Q: What does DFT (PBEsol) give for a (100) slab of PdCs2I6 [I4/mmm] (4.4-Å-thick slab)?
A: The surface energy per unit area is 0.14 J/m2.

Q: What does MACE-MPA-0 (machine-learned potential) give for a (100) slab of PtPdSi2 [Pmn2_1] (3.6-Å-thick slab)?
A: The surface energy per unit area is 1.11 J/m2.

Task: estimate the DFT (LDA) result for the (11-20) surface of InF3 [R-3c] (5.4 Å film) (remark: doubtful: it includes the strain energy of another functional's geometry).
Answer: surface energy per unit area 0.88 J/m2

Q: What does DFT (PBE) give for a (11-20) slab of HfZnSb2 [R3m] (9.0-Å-thick slab)?
A: The surface energy per unit area is -0.32 J/m2.

Q: What does DFT (PBEsol) give for a (100) slab of BiCuAu [P4/nmm] (4.2-Å-thick slab)?
A: The surface energy per unit area is 0.81 J/m2.

Q: What does DFT (PBEsol) give for a (001) slab of frohbergite (iron ditelluride) (5.8-Å-thick slab) (remark: doubtful)?
A: The surface energy per unit area is 1.10 J/m2.

Task: estimate the DFT (PBE) result for a (110) slab of Heusler InCu2Lu [Fm-3m] (4.6-Å-thick slab).
Answer: surface energy per unit area 1.17 J/m2

Task: estimate the DFT (PBEsol) result for a (010) slab of Al4GaAs5 [Cm] (4.0-Å-thick slab).
Answer: surface energy per unit area 0.65 J/m2

Q: What does PET-OMat-S (machine-learned potential) give for the (100) surface of BaFe2S4 [I4/m] (3.6 Å film)?
A: The surface energy per unit area is 0.24 J/m2.

Task: estimate the DFT (PBE) result for a (110) slab of CuCo2 [I4/mmm] (3.6-Å-thick slab).
Answer: surface energy per unit area 2.07 J/m2

Task: estimate the DFT (PBEsol) result for the (11-20) surface of Pb3C2Ge [P3m1] (5.9 Å film).
Answer: surface energy per unit area 0.06 J/m2

Task: estimate the DFT (PBE) result for a (11-20) slab of ZnCdMg2O4 [P3m1] (6.7-Å-thick slab).
Answer: surface energy per unit area 0.92 J/m2

Q: What does MACE-MPA-0 (machine-learned potential) give for the (11-20) surface of Ag2Cu2Al [R3m] (4.2 Å film)?
A: The surface energy per unit area is 0.97 J/m2.

Task: estimate the DFT (PBE) result for a (10-10) slab of MoTaN2 [P-3m1] (7.5-Å-thick slab).
Answer: surface energy per unit area 2.02 J/m2

Task: estimate the DFT (LDA) result for the (110) surface of Fe2CoNi [Pmmm] (4.0 Å film) (remark: doubtful: it includes the strain energy of another functional's geometry).
Answer: surface energy per unit area 3.03 J/m2

Task: estimate the DFT (PBEsol) result for a (100) slab of Zn4MgS5 [I-4] (17.1-Å-thick slab).
Answer: surface energy per unit area 1.00 J/m2

Q: What does vdW-DF2 give for a (010) slab of CdSb-type zinc monoarsenide (7.3-Å-thick slab) (remark: doubtful: it includes the strain energy of another functional's geometry)?
A: The surface energy per unit area is 0.55 J/m2.

Q: What does DFT (PBEsol) give for the (100) surface of PtNiGe2 [Pmn21] (5.4 Å film)?
A: The surface energy per unit area is 1.51 J/m2.

Q: What does DFT (r2SCAN) give for a (110) slab of CoMnB4 [Pmm2] (9.4-Å-thick slab) (remark: doubtful: it includes the strain energy of another functional's geometry)?
A: The surface energy per unit area is 2.45 J/m2.

Task: estimate the DFT (PBE) result for the (001) surface of galena (PbS) [Fm-3m] (14.7 Å film).
Answer: surface energy per unit area 0.20 J/m2

Task: estimate the MACE-MPA-0 (machine-learned potential) result for a (11-20) slab of AuPt [P-6m2] (9.7-Å-thick slab).
Answer: surface energy per unit area 1.32 J/m2

Q: What does DFT (PBEsol) give for a (11-20) slab of layered alpha-lithium aluminium oxide (11.2-Å-thick slab)?
A: The surface energy per unit area is 2.20 J/m2.

Q: What does SevenNet-l3i5+D3(BJ) (machine-learned potential) give for a (11-20) slab of ScAlO3 (scandium orthoaluminate) [R3m] (8.0-Å-thick slab)?
A: The surface energy per unit area is 1.63 J/m2.

Task: estimate the PET-OMat-S (machine-learned potential) result for the (010) surface of Ga2AlN3 [Immm] (8.3 Å film).
Answer: surface energy per unit area 0.91 J/m2

Q: What does PET-OMat-S (machine-learned potential) give for a (110) slab of NiCoGeSi [Pmm2] (6.7-Å-thick slab) (remark: doubtful)?
A: The surface energy per unit area is 0.95 J/m2.

Task: estimate the PET-OMAD-S (machine-learned potential) result for a (11-20) slab of GaBP2 [P3m1] (7.0-Å-thick slab).
Answer: surface energy per unit area 0.73 J/m2

Task: estimate the PET-OMat-S (machine-learned potential) result for a (100) slab of PdNiLi4As4 [C2/m] (12.6-Å-thick slab).
Answer: surface energy per unit area 0.25 J/m2

Task: estimate the WC result for a (010) slab of Ni2GeSi [P2_1/m] (3.4-Å-thick slab) (remark: doubtful: it includes the strain energy of another functional's geometry).
Answer: surface energy per unit area 1.75 J/m2

Q: What does PET-OMat-S (machine-learned potential) give for the (11-20) surface of YInTeSe [R3m] (6.3 Å film)?
A: The surface energy per unit area is 0.47 J/m2.

Task: estimate the DFT (LDA) result for the (11-20) surface of Pb2SSe [R-3m] (6.5 Å film) (remark: doubtful: it includes the strain energy of another functional's geometry).
Answer: surface energy per unit area 0.70 J/m2

Task: estimate the PET-MAD-S 1.6+D3(BJ) (machine-learned potential) result for a (110) slab of ZB indium monophosphide (10.3-Å-thick slab).
Answer: surface energy per unit area 0.87 J/m2
Measurements on it find a surface energy of 0.86 J/m² (single crystal, (110) face, indentation bend fracture).

Task: estimate the DFT (PBE) result for a (11-20) slab of EuCa [P-6m2] (7.8-Å-thick slab).
Answer: surface energy per unit area 0.50 J/m2